Calculated properties

HfCl4 adsorbed on α-cristobalite SiO<sub>2</sub>(101) surface with 4.9 NH<sub>2</sub> groups per nm² (in-plane cell area 1.63 nm²) was studied in r2SCAN+rVV10 (remark: the slab has a lower form; the surface is metastable, as it has a lower form), where its change in the cell's dipole moment on adsorption (positive if its positive end points outward) equals -1.05 e Å, its ZPE correction to the adsorption energy equals 0.06 eV and its adsorption entropy from harmonic vibrational frequencies at 250 °C and 1 bar equals -185 J/(mol K). Within r2SCAN+rVV10, bis(ethylcyclopentadienyl)ruthenium adsorbed on clean (110) facet of Mo (in-plane cell area 1.12 nm²) (remark: the adsorbed molecule has a nearly broken bond) is found to have a change in the cell's dipole moment on adsorption (positive if its positive end points outward) of 0.84 e Å, a work function change ΔΦ on adsorption of -1.40 eV, a ZPE correction to the adsorption energy of -0.30 eV and an adsorption entropy from harmonic vibrational frequencies at 250 °C and 1 bar of -209 J/(mol K). Within r2SCAN+rVV10, methanethiol adsorbed on a-Al<sub>2</sub>O<sub>3</sub> (7.2 OH/nm²) (in-plane cell area 1.11 nm²) (remark: one patch of a glass that a learned potential made; the slab has a lower form) is found to have a change in the cell's dipole moment on adsorption (positive if its positive end points outward) of 0.30 e Å, a ZPE correction to the adsorption energy of 0.06 eV and an adsorption entropy from harmonic vibrational frequencies at 250 °C and 1 bar of -160 J/(mol K). Pentanenitrile adsorbed on clean (0001) facet of Ru (in-plane cell area 1.01 nm²) was studied in r2SCAN+rVV10, where its change in the cell's dipole moment on adsorption (positive if its positive end points outward) equals 0.46 e Å, its work function change ΔΦ on adsorption equals -0.84 eV, its ZPE correction to the adsorption energy equals -0.06 eV and its adsorption entropy from harmonic vibrational frequencies at 250 °C and 1 bar equals -203 J/(mol K). (dimethylamino)trimethylsilane adsorbed on amorphous HfO<sub>2</sub> with a surface F density of 6.7 nm⁻² (in-plane cell area 1.19 nm²) was studied in r2SCAN+rVV10 (remark: one patch of a glass that a learned potential made; the slab has a lower form), where its change in the cell's dipole moment on adsorption (positive if its positive end points outward) equals 0.58 e Å, its ZPE correction to the adsorption energy equals 0.10 eV and its adsorption entropy from harmonic vibrational frequencies at 250 °C and 1 bar equals -216 J/(mol K). Within r2SCAN+rVV10, methanethiol adsorbed on NH<sub>2</sub>/NH-terminated amorphous Si<sub>3</sub>N<sub>4</sub> (4.3 NH<sub>2</sub>/nm², 4.3 NH/nm²) (in-plane cell area 1.16 nm²) (remark: one patch of a glass that a learned potential made; the slab has a lower form) is found to have a change in the cell's dipole moment on adsorption (positive if its positive end points outward) of -0.13 e Å, a ZPE correction to the adsorption energy of 0.04 eV and an adsorption entropy from harmonic vibrational frequencies at 250 °C and 1 bar of -147 J/(mol K). (dimethylamino)dimethyl(octyl)silane adsorbed on bare W(110) (1.48 nm² cell) was studied in r2SCAN+rVV10 (remark: crowded by its periodic images), where its change in the cell's dipole moment on adsorption (positive if its positive end points outward) equals 1.18 e Å, its work function change ΔΦ on adsorption equals -1.43 eV, its ZPE correction to the adsorption energy equals -0.08 eV and its adsorption entropy from harmonic vibrational frequencies at 250 °C and 1 bar equals -260 J/(mol K). Within r2SCAN+rVV10, ZrCl4 adsorbed on clean (100) surface of TiN (in-plane cell area 1.16 nm²) is found to have a change in the cell's dipole moment on adsorption (positive if its positive end points outward) of -0.64 e Å, a work function change ΔΦ on adsorption of 0.95 eV, a ZPE correction to the adsorption energy of 0.05 eV and an adsorption entropy from harmonic vibrational frequencies at 250 °C and 1 bar of -202 J/(mol K). Within r2SCAN+rVV10, MoO2Cl2 adsorbed on a-Ta<sub>2</sub>O<sub>5</sub> (4.7 OH/nm²) (in-plane cell area 1.27 nm²) (remark: includes a surface proton's move; one patch of a glass that a learned potential made; the slab has a lower form) is found to have a change in the cell's dipole moment on adsorption (positive if its positive end points outward) of -1.13 e Å, a ZPE correction to the adsorption energy of 0.05 eV and an adsorption entropy from harmonic vibrational frequencies at 250 °C and 1 bar of -205 J/(mol K). Within r2SCAN+rVV10, SiHCl3 adsorbed on Si(100)-(2×1) with H-Si-Si-H surface dimers (one H per dimer atom) (in-plane cell area 1.18 nm²) is found to have a change in the cell's dipole moment on adsorption (positive if its positive end points outward) of -0.13 e Å, a ZPE correction to the adsorption energy of 0.01 eV and an adsorption entropy from harmonic vibrational frequencies at 250 °C and 1 bar of -150 J/(mol K).